Relaxed structures from a DFT study of NO on Se's site in free-standing monolayer 1T-PtSe2

They can include metastable forms and reference structures, such as a clean host or a free molecule. Learned potentials proposed many of the starting structures, and made any amorphous part.

A slab (NOPt25Se49, charge +2, net moment 1 μB), relaxed in r2SCAN+rVV10:
76
Lattice="18.4222 0 0 -9.2111 15.9541 0 0 0 19" pbc="T T F"
Se 16.522 1.027 7.686
Se 1.824 1.073 7.743
Se 12.875 1.057 7.748
Se 0.005 4.236 7.737
Se 1.839 7.439 7.748
Se 5.513 1.06 7.758
Se 9.2 1.066 7.767
Se 14.792 4.25 7.804
Se 3.719 4.274 7.75
Se 7.387 4.268 7.758
Se 11.073 4.268 7.784
Se -1.834 7.433 7.793
Se 12.945 7.442 7.83
Se 5.555 7.455 7.755
Se 9.257 7.466 7.799
Se -3.678 10.64 7.804
Se -0.004 10.631 7.777
Se 3.689 10.627 7.763
Se 7.4 10.643 7.788
Se 11.081 10.672 7.832
Se -5.537 13.838 7.798
Se -1.853 13.827 7.781
Se 1.831 13.818 7.767
Se 5.516 13.809 7.752
Se 9.235 13.87 7.81
Pt 1.903 3.227 8.98
Pt 3.66 0.017 9.098
Pt 7.351 0.003 9.098
Pt 18.359 0.08 9.108
Pt 16.626 3.097 9.102
Pt 5.529 3.21 9.066
Pt 9.216 3.195 9.098
Pt 12.909 3.187 9.09
Pt -3.648 6.353 9.148
Pt 0.01 6.357 9.089
Pt 3.706 6.379 9.059
Pt 7.392 6.393 9.093
Pt 11.083 6.385 9.139
Pt -1.841 9.562 9.119
Pt 1.839 9.561 9.089
Pt 5.537 9.575 9.096
Pt 9.235 9.588 9.141
Pt -3.697 12.769 9.123
Pt -0.015 12.757 9.104
Pt 3.673 12.75 9.09
Pt 7.373 12.773 9.097
Pt 1.823 15.95 9.089
Pt 5.492 15.934 9.071
Pt -5.508 9.579 9.156
Pt -7.377 12.8 9.152
N -0.461 1.857 10.165
Se 7.347 2.144 10.406
Se 11.055 2.129 10.413
Se 14.73 2.1 10.407
Se 3.644 2.155 10.393
Se -1.786 5.235 10.446
Se 1.851 5.275 10.386
Se 5.542 5.33 10.412
Se 9.216 5.322 10.434
Se 0.007 8.478 10.427
Se 3.687 8.486 10.399
Se 7.375 8.509 10.433
Se -1.856 11.693 10.448
Se 1.831 11.683 10.424
Se 5.525 11.699 10.414
Se -3.714 14.91 10.435
Se -0.022 14.893 10.427
Se 3.662 14.88 10.417
Se 7.336 14.895 10.412
Se 12.912 5.293 10.46
Se -3.668 8.485 10.473
Se 11.063 8.509 10.478
Se -5.541 11.719 10.475
Se 9.196 11.72 10.464
Se -7.419 14.972 10.452
O -0.232 1.991 11.314

A slab (NOPt25Se49, charge +1), relaxed in r2SCAN+rVV10:
76
Lattice="18.4222 0 0 -9.2111 15.9541 0 0 0 19" pbc="T T F"
Se 16.528 1.033 7.684
Se 1.828 1.073 7.727
Se 5.518 1.056 7.746
Se 12.882 1.057 7.75
Se 0.001 4.237 7.728
Se 3.713 4.27 7.739
Se 7.381 4.26 7.74
Se 1.831 7.44 7.746
Se 5.538 7.452 7.74
Se 5.515 13.817 7.75
Se 9.206 1.059 7.76
Se 14.787 4.25 7.797
Se 11.07 4.259 7.767
Se -1.842 7.437 7.789
Se 12.929 7.441 7.807
Se 9.237 7.459 7.768
Se -3.682 10.637 7.802
Se -0.008 10.631 7.782
Se 3.678 10.633 7.76
Se 7.382 10.647 7.767
Se 11.067 10.666 7.807
Se -5.534 13.831 7.789
Se -1.85 13.822 7.782
Se 1.832 13.82 7.77
Se 9.232 13.87 7.796
Pt 1.898 3.223 8.969
Pt 3.666 0.014 9.08
Pt 7.359 0.003 9.087
Pt 18.369 0.082 9.097
Pt 16.625 3.104 9.098
Pt 5.527 3.205 9.051
Pt 9.215 3.192 9.079
Pt 12.909 3.188 9.083
Pt -3.661 6.36 9.129
Pt 0.003 6.359 9.08
Pt 3.698 6.374 9.051
Pt 7.381 6.388 9.068
Pt 11.067 6.383 9.104
Pt -5.52 9.576 9.127
Pt -1.841 9.565 9.115
Pt 1.84 9.561 9.087
Pt 5.53 9.574 9.079
Pt 9.22 9.583 9.104
Pt -7.376 12.793 9.129
Pt -3.69 12.768 9.115
Pt -0.006 12.759 9.103
Pt 3.678 12.756 9.087
Pt 7.373 12.775 9.082
Pt 5.504 15.94 9.073
Pt 1.833 15.952 9.087
N -0.459 1.861 10.159
Se 7.351 2.145 10.389
Se 11.056 2.133 10.4
Se 14.733 2.108 10.403
Se 3.645 2.152 10.378
Se -1.796 5.245 10.432
Se 1.844 5.271 10.379
Se 5.539 5.324 10.396
Se 9.21 5.321 10.405
Se 12.901 5.302 10.433
Se -3.676 8.493 10.447
Se 0.009 8.48 10.418
Se 3.691 8.484 10.389
Se 7.372 8.505 10.405
Se 11.052 8.508 10.437
Se -5.536 11.715 10.447
Se -1.845 11.698 10.436
Se 1.843 11.686 10.417
Se 5.534 11.698 10.4
Se 9.2 11.711 10.433
Se -3.705 14.913 10.418
Se -0.011 14.897 10.417
Se 3.675 14.884 10.413
Se 7.351 14.895 10.403
Se -7.409 14.966 10.431
O -0.255 1.978 11.316

A slab (NOPt25Se49, charge +1), relaxed in r2SCAN+rVV10:
76
Lattice="18.4222 0 0 -9.2111 15.9541 0 0 0 19" pbc="T T F"
Se 1.943 1.005 7.97
Se 5.562 1.053 8.049
Se 11.032 4.267 8.04
Se 12.874 7.458 8.039
Se -5.499 13.802 8.048
Se 9.227 1.055 8.068
Se 12.912 1.053 8.082
Se 16.593 1.106 8.106
Se -0.031 4.223 8.104
Se 3.633 4.257 8.105
Se 7.349 4.267 8.066
Se 14.738 4.255 8.087
Se -1.825 7.438 8.081
Se 1.831 7.427 8.13
Se 5.481 7.448 8.131
Se 9.172 7.468 8.072
Se -3.669 10.627 8.068
Se 0.014 10.626 8.111
Se 3.68 10.639 8.135
Se 11.033 10.647 8.064
Se 7.344 10.675 8.13
Se -1.816 13.812 8.083
Se 1.859 13.821 8.112
Se 5.537 13.847 8.131
Se 9.183 13.871 8.105
Pt 11.066 0.004 9.413
Pt 14.756 0.024 9.435
Pt 0.094 0.065 9.397
Pt 1.832 3.078 9.395
Pt 5.52 3.182 9.385
Pt 9.202 3.194 9.381
Pt 12.875 3.211 9.369
Pt 16.48 3.25 9.417
Pt -0.011 6.355 9.435
Pt 7.349 6.385 9.413
Pt 11.03 6.395 9.37
Pt 14.71 6.39 9.368
Pt -1.839 9.56 9.413
Pt 1.841 9.561 9.449
Pt 9.199 9.588 9.413
Pt 12.888 9.579 9.381
Pt -3.667 12.748 9.396
Pt -7.364 12.774 9.384
Pt 0.014 12.756 9.428
Pt 3.694 12.771 9.45
Pt -5.473 15.923 9.371
Pt -1.82 15.947 9.396
Pt 3.658 6.355 9.456
Pt 5.517 9.578 9.457
Pt 7.379 12.8 9.456
N 0.394 1.9 10.302
Se 3.713 2.082 10.711
Se 7.368 2.131 10.702
Se 11.052 2.153 10.704
Se 5.524 5.291 10.745
Se 9.206 5.323 10.708
Se 12.864 5.337 10.702
Se -3.707 8.498 10.703
Se 11.047 8.512 10.707
Se -5.531 11.699 10.701
Se -1.84 11.685 10.739
Se 9.234 11.716 10.744
Se -7.314 14.887 10.711
Se -3.655 14.874 10.724
Se 0.014 14.896 10.739
Se 14.696 2.157 10.753
Se 1.802 5.214 10.76
Se -1.889 5.341 10.752
Se -0.01 8.484 10.756
Se 3.677 8.487 10.78
Se 7.373 8.507 10.754
Se 1.849 11.696 10.768
Se 5.542 11.717 10.78
Se 3.701 14.913 10.757
Se 7.439 14.977 10.761
O -0.443 2.383 11.03

A slab (NOPt25Se49, charge +1, net moment 2 μB), relaxed in r2SCAN+rVV10:
76
Lattice="18.4222 0 0 -9.2111 15.9541 0 0 0 19" pbc="T T F"
Se 1.852 1.056 7.707
Se 16.571 1.059 7.71
Se -0.003 4.265 7.707
Se 5.529 1.061 7.772
Se 9.212 1.061 7.791
Se 12.895 1.062 7.774
Se 3.657 4.238 7.802
Se 14.767 4.239 7.806
Se 7.361 4.25 7.792
Se 11.063 4.25 7.792
Se -1.842 7.449 7.772
Se 1.841 7.449 7.771
Se 5.52 7.442 7.791
Se 9.212 7.447 7.791
Se 12.905 7.442 7.792
Se -3.682 10.639 7.794
Se 0 10.638 7.797
Se 3.683 10.639 7.793
Se 7.37 10.647 7.794
Se 11.053 10.647 7.795
Se -5.524 13.825 7.776
Se -1.841 13.826 7.797
Se 1.842 13.826 7.798
Se 5.525 13.827 7.776
Se 9.212 13.86 7.806
Pt 1.8 3.166 9.049
Pt 0.002 0.048 9.056
Pt 3.677 0.005 9.082
Pt 7.366 0.002 9.113
Pt 11.058 0.003 9.114
Pt 14.746 0.005 9.084
Pt -1.802 3.168 9.055
Pt 5.506 3.19 9.102
Pt 9.212 3.189 9.115
Pt 12.917 3.191 9.104
Pt -3.673 6.365 9.103
Pt 0 6.374 9.079
Pt 3.675 6.365 9.1
Pt 7.366 6.38 9.114
Pt 11.058 6.38 9.114
Pt -5.524 9.574 9.117
Pt -1.842 9.569 9.114
Pt 1.842 9.569 9.113
Pt 5.525 9.575 9.117
Pt 9.212 9.578 9.117
Pt -7.379 12.782 9.106
Pt -3.688 12.766 9.116
Pt 0 12.764 9.123
Pt 3.689 12.766 9.116
Pt 7.379 12.783 9.106
N 0.005 2.125 10.1
Se 3.627 2.124 10.411
Se 7.352 2.137 10.426
Se 11.071 2.137 10.428
Se 14.795 2.124 10.414
Se -1.81 5.273 10.412
Se 1.81 5.271 10.407
Se 5.519 5.314 10.438
Se 9.212 5.321 10.437
Se 12.904 5.314 10.44
Se -3.683 8.49 10.428
Se 0.001 8.489 10.43
Se 3.684 8.489 10.426
Se 7.371 8.508 10.439
Se 11.052 8.508 10.439
Se -5.543 11.71 10.43
Se -1.847 11.696 10.443
Se 1.849 11.696 10.442
Se 5.544 11.711 10.43
Se 9.211 11.71 10.444
Se -7.392 14.942 10.413
Se -3.701 14.902 10.43
Se 0 14.898 10.441
Se 3.702 14.901 10.432
Se 7.394 14.941 10.414
O 0.008 2.122 11.293

A slab (NOPt25Se49, net moment 1 μB), relaxed in r2SCAN+rVV10:
76
Lattice="18.4222 0 0 -9.2111 15.9541 0 0 0 19" pbc="T T F"
Se 1.93 1.014 8.034
Se 5.567 1.062 8.115
Se 9.231 1.062 8.149
Se 11.038 4.269 8.135
Se 12.876 7.453 8.135
Se -3.672 10.621 8.149
Se -5.504 13.794 8.115
Se 12.911 1.06 8.173
Se 16.593 1.121 8.205
Se -0.043 4.215 8.204
Se 3.663 4.271 8.168
Se 7.36 4.273 8.152
Se 14.731 4.259 8.158
Se -1.831 7.435 8.173
Se 1.833 7.423 8.209
Se 5.491 7.451 8.217
Se 9.178 7.465 8.169
Se 0.015 10.623 8.183
Se 3.687 10.635 8.214
Se 11.033 10.636 8.152
Se 7.347 10.665 8.217
Se -1.816 13.813 8.15
Se 1.862 13.822 8.183
Se 5.542 13.847 8.21
Se 9.187 13.838 8.168
Pt 0.086 0.059 9.443
Pt 1.835 3.088 9.442
Pt -5.479 15.927 9.424
Pt 11.066 0.003 9.493
Pt 14.757 0.026 9.52
Pt 5.522 3.184 9.46
Pt 9.205 3.195 9.468
Pt 12.875 3.205 9.47
Pt 16.492 3.242 9.535
Pt -0.013 6.353 9.519
Pt 3.661 6.355 9.535
Pt 7.353 6.385 9.505
Pt 11.034 6.393 9.468
Pt 14.716 6.393 9.469
Pt -1.838 9.561 9.493
Pt 1.842 9.56 9.524
Pt 5.519 9.578 9.544
Pt 9.201 9.586 9.505
Pt 12.89 9.577 9.468
Pt -3.668 12.75 9.465
Pt -7.364 12.772 9.46
Pt 0.014 12.756 9.497
Pt 3.696 12.771 9.525
Pt 7.381 12.797 9.535
Pt -1.822 15.948 9.465
N 0.417 1.887 10.395
Se 3.701 2.081 10.763
Se 7.367 2.123 10.784
Se 11.045 2.141 10.798
Se 14.682 2.153 10.846
Se 1.807 5.208 10.822
Se 5.522 5.287 10.826
Se 9.206 5.318 10.801
Se 12.871 5.333 10.792
Se -1.892 5.355 10.846
Se -3.7 8.51 10.798
Se -0.007 8.491 10.835
Se 7.372 8.508 10.846
Se 11.052 8.514 10.801
Se -5.523 11.705 10.784
Se -1.838 11.693 10.81
Se 1.847 11.698 10.838
Se 9.236 11.72 10.826
Se -7.32 14.901 10.763
Se -3.662 14.878 10.783
Se 0.008 14.891 10.81
Se 3.697 14.907 10.835
Se 7.447 14.977 10.822
Se 3.672 8.489 10.863
Se 5.538 11.721 10.863
O -0.553 2.448 10.966

A slab (NOPt25Se49, net moment 1 μB), relaxed in r2SCAN+rVV10:
76
Lattice="18.4222 0 0 -9.2111 15.9541 0 0 0 19" pbc="T T F"
Se 16.552 1.047 7.723
Se 1.847 1.061 7.741
Se 0.001 4.259 7.741
Se 5.526 1.064 7.82
Se 9.205 1.067 7.847
Se 12.881 1.067 7.821
Se 3.701 4.263 7.824
Se 14.727 4.266 7.836
Se -1.857 7.444 7.832
Se 1.843 7.443 7.82
Se -0.006 10.631 7.842
Se 3.685 10.628 7.847
Se -5.535 13.813 7.832
Se -1.849 13.823 7.842
Se 1.837 13.823 7.838
Se 5.523 13.811 7.821
Se 9.216 13.811 7.836
Se 7.366 4.256 7.859
Se 11.051 4.255 7.867
Se 5.527 7.442 7.859
Se 9.212 7.445 7.879
Se 12.897 7.438 7.878
Se -3.695 10.63 7.859
Se 7.369 10.633 7.867
Se 11.049 10.64 7.878
Pt 3.667 0.004 9.12
Pt 14.737 -0.001 9.116
Pt -0.013 0.073 9.082
Pt -1.785 3.142 9.081
Pt 1.802 3.167 9.054
Pt -0.005 6.363 9.12
Pt 7.358 0 9.161
Pt 11.051 -0.001 9.16
Pt 5.503 3.189 9.155
Pt 9.206 3.186 9.184
Pt 12.91 3.186 9.164
Pt -3.675 6.364 9.177
Pt 3.672 6.361 9.155
Pt 7.363 6.378 9.191
Pt 11.055 6.377 9.2
Pt -1.846 9.564 9.169
Pt 1.837 9.562 9.161
Pt 5.521 9.57 9.184
Pt 9.208 9.575 9.2
Pt 12.894 9.571 9.196
Pt -7.379 12.779 9.178
Pt -3.693 12.763 9.169
Pt -0.005 12.76 9.164
Pt 3.683 12.761 9.16
Pt 7.373 12.777 9.164
N -0.201 2.011 10.076
Se 3.606 2.126 10.437
Se 14.792 2.118 10.439
Se -1.803 5.245 10.447
Se 1.802 5.25 10.437
Se 7.389 14.941 10.439
Se -7.412 14.96 10.447
Se 7.34 2.124 10.487
Se 11.064 2.121 10.491
Se 5.508 5.307 10.499
Se 9.205 5.311 10.516
Se 12.908 5.302 10.509
Se -3.674 8.493 10.506
Se -0.003 8.48 10.475
Se 3.668 8.485 10.487
Se 7.36 8.506 10.516
Se 11.053 8.508 10.524
Se -5.534 11.716 10.506
Se -1.846 11.697 10.492
Se 1.839 11.693 10.486
Se 5.527 11.711 10.492
Se 9.204 11.718 10.509
Se -3.71 14.902 10.475
Se -0.007 14.89 10.486
Se 3.696 14.897 10.472
O -0.122 2.057 11.277

A slab (NOPt25Se49, charge +1), relaxed in HSE06:
76
Lattice="18.4601 0 0 -9.23 15.9869 0 0 0 19" pbc="T T F"
Se 16.545 1.027 7.705
Se 3.726 4.283 7.743
Se 7.402 4.272 7.736
Se 5.555 7.471 7.736
Se 1.817 1.076 7.756
Se 5.526 1.059 7.755
Se 9.222 1.059 7.764
Se 12.901 1.055 7.758
Se -0.006 4.233 7.756
Se 11.095 4.269 7.767
Se 14.823 4.251 7.811
Se -1.844 7.448 7.804
Se 1.834 7.454 7.755
Se 9.262 7.479 7.765
Se 12.96 7.458 7.814
Se -3.689 10.66 7.813
Se -0.011 10.651 7.793
Se 3.682 10.654 7.764
Se 7.398 10.671 7.767
Se 11.093 10.692 7.814
Se -1.858 13.85 7.793
Se 1.829 13.846 7.779
Se 5.518 13.843 7.758
Se -5.548 13.864 7.804
Se 9.247 13.908 7.811
Pt 1.917 3.238 8.959
Pt 5.552 3.217 9.032
Pt 3.716 6.397 9.032
Pt 7.403 6.406 9.043
Pt 3.671 0.017 9.073
Pt 7.371 0.003 9.074
Pt 18.387 0.067 9.098
Pt 16.635 3.101 9.099
Pt 9.235 3.2 9.057
Pt 12.929 3.192 9.067
Pt -3.67 6.371 9.118
Pt 0.004 6.368 9.074
Pt 11.092 6.397 9.083
Pt -5.531 9.596 9.114
Pt -1.846 9.582 9.105
Pt 1.843 9.579 9.074
Pt 5.543 9.596 9.057
Pt 9.24 9.604 9.083
Pt -7.393 12.82 9.118
Pt -3.701 12.795 9.105
Pt -0.011 12.783 9.092
Pt 3.679 12.778 9.073
Pt 7.383 12.798 9.067
Pt 1.83 15.982 9.073
Pt 5.5 15.965 9.065
N -0.493 1.847 10.161
Se 3.667 2.168 10.337
Se 7.371 2.153 10.349
Se 1.865 5.29 10.337
Se 3.704 8.504 10.349
Se 11.073 2.138 10.36
Se 14.744 2.104 10.377
Se -1.806 5.254 10.403
Se 5.562 5.343 10.352
Se 9.231 5.334 10.36
Se 12.923 5.311 10.395
Se -3.686 8.51 10.414
Se 0.01 8.496 10.385
Se 7.389 8.524 10.36
Se 11.073 8.525 10.396
Se -5.55 11.737 10.414
Se -1.852 11.72 10.404
Se 1.842 11.706 10.382
Se 5.541 11.718 10.36
Se 9.215 11.734 10.395
Se -3.714 14.945 10.385
Se -0.017 14.927 10.382
Se 3.669 14.908 10.382
Se 7.348 14.915 10.376
Se -7.429 14.993 10.402
O -0.24 1.991 11.295

A slab (NOPt25Se49, charge +1), relaxed in HSE06:
76
Lattice="18.4601 0 0 -9.23 15.9869 0 0 0 19" pbc="T T F"
Se 1.907 1.031 7.708
Se 11.051 4.277 7.737
Se 14.727 4.287 7.746
Se 12.898 7.476 7.737
Se 5.551 1.059 7.76
Se 9.231 1.064 7.765
Se 12.926 1.063 7.757
Se 16.635 1.081 7.76
Se -0.002 4.237 7.76
Se 3.629 4.255 7.813
Se 7.358 4.273 7.769
Se -1.841 7.458 7.758
Se 1.836 7.452 7.807
Se 5.492 7.462 7.816
Se 9.191 7.484 7.766
Se -3.689 10.658 7.766
Se 0.003 10.655 7.795
Se 3.681 10.664 7.815
Se 7.36 10.697 7.816
Se 11.054 10.676 7.769
Se -5.526 13.847 7.76
Se -1.837 13.85 7.781
Se 1.85 13.854 7.795
Se 5.541 13.869 7.807
Se 9.206 13.914 7.814
Pt 12.9 3.221 9.033
Pt 16.535 3.243 8.964
Pt 11.049 6.41 9.044
Pt 14.737 6.402 9.033
Pt 7.393 -0.001 9.075
Pt 11.081 0.008 9.075
Pt 14.782 0.022 9.077
Pt 0.065 0.072 9.101
Pt 1.817 3.105 9.101
Pt 5.523 3.196 9.069
Pt 9.217 3.204 9.058
Pt -0.012 6.372 9.077
Pt 3.662 6.376 9.12
Pt 7.361 6.402 9.085
Pt -1.85 9.584 9.076
Pt 1.838 9.587 9.108
Pt 5.523 9.601 9.116
Pt 9.213 9.609 9.085
Pt 12.91 9.6 9.058
Pt -7.39 12.803 9.069
Pt -3.687 12.783 9.075
Pt 0.004 12.788 9.093
Pt 3.693 12.799 9.107
Pt 7.386 12.825 9.12
Pt -5.508 15.97 9.068
N 0.482 1.854 10.163
Se 14.784 2.173 10.34
Se -1.874 5.295 10.34
Se 3.708 2.108 10.379
Se 7.38 2.142 10.362
Se 11.081 2.158 10.35
Se 1.798 5.259 10.406
Se 5.529 5.315 10.397
Se 9.221 5.339 10.361
Se 12.89 5.348 10.353
Se -3.712 8.509 10.35
Se -0.017 8.501 10.388
Se 3.679 8.514 10.416
Se 7.379 8.529 10.398
Se 11.063 8.529 10.361
Se -5.549 11.722 10.362
Se -1.85 11.711 10.384
Se 1.845 11.725 10.406
Se 5.542 11.741 10.416
Se 9.238 11.738 10.397
Se -7.355 14.919 10.379
Se -3.676 14.912 10.384
Se 0.009 14.931 10.384
Se 3.706 14.949 10.388
Se 7.421 14.998 10.406
O 0.214 2.008 11.292

A slab (NOPt25Se49, charge +1, net moment 2 μB), relaxed in HSE06:
76
Lattice="18.4601 0 0 -9.23 15.9869 0 0 0 19" pbc="T T F"
Se 1.855 1.06 7.716
Se 16.606 1.061 7.716
Se 0 4.273 7.716
Se 5.539 1.064 7.769
Se 9.23 1.063 7.782
Se 12.922 1.064 7.769
Se 3.654 4.241 7.806
Se 14.807 4.241 7.806
Se 7.374 4.259 7.783
Se 11.086 4.259 7.783
Se -1.844 7.462 7.769
Se 1.845 7.462 7.769
Se 5.529 7.454 7.783
Se 9.23 7.461 7.782
Se 12.931 7.454 7.784
Se -3.689 10.659 7.782
Se 0 10.659 7.789
Se 3.69 10.659 7.782
Se 7.385 10.669 7.784
Se 11.075 10.669 7.784
Se -5.536 13.856 7.769
Se -1.845 13.855 7.789
Se 1.845 13.855 7.789
Se 5.536 13.856 7.769
Se 9.23 13.9 7.806
Pt 0 0.039 9.039
Pt -1.812 3.178 9.039
Pt 1.812 3.178 9.039
Pt 3.687 0.003 9.059
Pt 7.382 0.002 9.084
Pt 11.079 0.002 9.084
Pt 14.774 0.003 9.06
Pt 5.522 3.197 9.076
Pt 9.23 3.196 9.083
Pt 12.939 3.197 9.077
Pt -3.684 6.38 9.077
Pt 0 6.388 9.059
Pt 3.684 6.38 9.076
Pt 7.382 6.393 9.084
Pt 11.079 6.393 9.084
Pt -5.536 9.593 9.084
Pt -1.846 9.589 9.084
Pt 1.846 9.589 9.083
Pt 5.537 9.593 9.084
Pt 9.23 9.595 9.084
Pt -7.392 12.804 9.077
Pt -3.695 12.791 9.084
Pt 0 12.789 9.092
Pt 3.695 12.791 9.084
Pt 7.393 12.804 9.077
N 0 2.131 10.099
Se 3.645 2.129 10.366
Se 7.37 2.142 10.374
Se 11.091 2.142 10.375
Se 14.816 2.129 10.367
Se -1.82 5.289 10.367
Se 1.82 5.289 10.366
Se 5.534 5.327 10.39
Se 9.23 5.331 10.385
Se 12.926 5.327 10.391
Se -3.693 8.509 10.375
Se 0 8.511 10.381
Se 3.694 8.508 10.374
Se 7.386 8.525 10.385
Se 11.074 8.525 10.385
Se -5.554 11.731 10.375
Se -1.851 11.72 10.389
Se 1.852 11.72 10.389
Se 5.554 11.731 10.375
Se 9.23 11.728 10.391
Se -3.705 14.929 10.381
Se 0 14.928 10.389
Se 3.706 14.929 10.381
Se -7.405 14.963 10.367
Se 7.406 14.963 10.367
O 0 2.132 11.284

A slab (NOPt25Se49, net moment 1 μB), relaxed in HSE06:
76
Lattice="18.4601 0 0 -9.23 15.9869 0 0 0 19" pbc="T T F"
Se 1.935 1.015 8.051
Se 5.58 1.063 8.137
Se -5.514 13.821 8.137
Se 9.253 1.063 8.174
Se 12.938 1.062 8.201
Se 16.625 1.124 8.229
Se -0.045 4.226 8.229
Se 3.669 4.274 8.193
Se 7.378 4.28 8.177
Se 11.064 4.276 8.163
Se 14.772 4.261 8.193
Se -1.834 7.449 8.201
Se 1.837 7.436 8.234
Se 5.504 7.464 8.241
Se 9.2 7.478 8.195
Se 12.906 7.465 8.163
Se -3.678 10.64 8.174
Se 0.016 10.643 8.208
Se 3.696 10.656 8.237
Se 7.364 10.686 8.24
Se 11.059 10.656 8.177
Se -1.818 13.84 8.174
Se 1.867 13.85 8.208
Se 5.555 13.875 8.234
Se 9.209 13.87 8.193
Pt 0.089 0.059 9.44
Pt 1.839 3.091 9.44
Pt -5.49 15.959 9.422
Pt 11.09 0.001 9.497
Pt 14.788 0.025 9.524
Pt 5.535 3.188 9.462
Pt 9.226 3.2 9.472
Pt 12.904 3.21 9.478
Pt -0.011 6.365 9.524
Pt 3.671 6.366 9.536
Pt 7.37 6.396 9.507
Pt 11.059 6.405 9.474
Pt 14.749 6.404 9.478
Pt -1.84 9.58 9.498
Pt 1.848 9.578 9.527
Pt 5.532 9.596 9.545
Pt 9.222 9.604 9.507
Pt 12.918 9.595 9.472
Pt -7.377 12.797 9.462
Pt -3.674 12.775 9.466
Pt 0.015 12.781 9.499
Pt 3.705 12.796 9.526
Pt 7.399 12.823 9.535
Pt -1.824 15.979 9.466
Pt 16.533 3.244 9.552
N 0.413 1.893 10.368
Se 3.706 2.083 10.739
Se -7.335 14.934 10.739
Se 7.383 2.125 10.764
Se 11.069 2.144 10.781
Se 14.714 2.154 10.832
Se 1.815 5.217 10.8
Se 5.534 5.296 10.805
Se 9.226 5.327 10.783
Se 12.899 5.343 10.778
Se -1.892 5.365 10.832
Se -3.706 8.527 10.781
Se -0.005 8.508 10.818
Se 3.682 8.506 10.842
Se 7.388 8.524 10.826
Se 11.076 8.531 10.783
Se -5.533 11.728 10.764
Se -1.841 11.717 10.791
Se 1.852 11.72 10.818
Se 5.551 11.743 10.842
Se 9.257 11.744 10.805
Se -3.67 14.908 10.762
Se 0.009 14.92 10.791
Se 3.706 14.935 10.817
Se 7.466 15.005 10.799
O -0.551 2.45 10.949

A slab (NOPt25Se49, charge -1), relaxed in r2SCAN+rVV10:
76
Lattice="18.4222 0 0 -9.2111 15.9541 0 0 0 19" pbc="T T F"
Se 1.917 1.02 8.041
Se 5.57 1.069 8.127
Se 14.666 4.296 8.142
Se -5.509 13.787 8.127
Se 9.23 1.071 8.17
Se 12.908 1.071 8.191
Se 16.602 1.132 8.219
Se -0.048 4.202 8.218
Se 3.703 4.287 8.162
Se 7.365 4.28 8.177
Se 11.034 4.275 8.169
Se -1.842 7.432 8.191
Se 1.837 7.418 8.219
Se 5.497 7.455 8.243
Se 9.179 7.465 8.205
Se 12.869 7.452 8.169
Se -3.681 10.617 8.17
Se 0.013 10.62 8.187
Se 3.693 10.632 8.226
Se 11.03 10.628 8.178
Se 7.347 10.658 8.243
Se -1.818 13.814 8.156
Se 1.864 13.825 8.187
Se 5.548 13.846 8.219
Se 9.193 13.796 8.163
Pt 0.086 0.084 9.438
Pt 1.813 3.076 9.436
Pt -5.485 15.931 9.423
Pt 11.066 0.004 9.506
Pt 14.761 0.031 9.524
Pt 5.526 3.183 9.478
Pt 9.201 3.195 9.498
Pt 12.873 3.206 9.499
Pt 16.505 3.235 9.544
Pt -0.015 6.347 9.524
Pt 3.659 6.352 9.549
Pt 7.352 6.386 9.535
Pt 11.034 6.394 9.505
Pt 14.714 6.394 9.499
Pt -1.839 9.56 9.506
Pt 1.841 9.557 9.531
Pt 9.2 9.586 9.535
Pt 12.887 9.58 9.499
Pt -7.362 12.769 9.479
Pt -3.67 12.752 9.476
Pt 0.014 12.756 9.5
Pt 3.697 12.773 9.531
Pt 7.383 12.801 9.549
Pt -1.824 15.948 9.476
Pt 5.517 9.579 9.569
N 0.479 1.852 10.515
Se 3.684 2.08 10.758
Se 7.361 2.11 10.813
Se 11.044 2.13 10.829
Se 1.8 5.197 10.817
Se 5.515 5.283 10.845
Se 9.202 5.313 10.835
Se 12.874 5.331 10.821
Se -3.69 8.516 10.829
Se -0.007 8.491 10.842
Se 11.054 8.52 10.835
Se -5.515 11.716 10.813
Se -1.834 11.697 10.818
Se 1.845 11.699 10.842
Se 9.236 11.728 10.845
Se -7.328 14.915 10.758
Se -3.667 14.881 10.79
Se 0.007 14.886 10.818
Se 3.697 14.907 10.842
Se 7.453 14.988 10.817
Se 14.689 2.153 10.851
Se -1.888 5.348 10.851
Se 3.661 8.491 10.883
Se 7.366 8.511 10.877
Se 5.531 11.73 10.883
O -0.55 2.447 10.959
